DFT results

Crystal, Space group, Case, Method, Remark, Result
rock-salt MgO, -, "Au_i diffusion, +1 charge state", HSE06, this method missed its lab check, migration barrier (in all three dimensions) 0.38 eV
InVTiC, "P-3m1, trigonal", "(0001) surface, In termination above Ti", r2SCAN, -, work function 4.01 eV
Cd3HgSe4, "Pmn21, orthorhombic", "Cd vacancy, crystallographic site 4b, atomic coordinates (0.25, 0.67, 0.0)", r²SCAN+rVV10 with HSE06 band edges, -, transition level above valence band (+2/0) 0.24 eV; transition level below conduction band (+2/0) 0.89 eV; transition level above valence band (-1/-2) 0.64 eV; transition level below conduction band (-1/-2) 0.50 eV
ZnWN2, P63/mmc, "Re on W's site, in equilibrium with the phases into which the crystal would decompose", r²SCAN with HSE06 band edges, further charges may be stable, formation energy with Fermi level at valence band top (charge +1) 1.83 eV; formation energy with Fermi level at valence band top (charge 0) 2.78 eV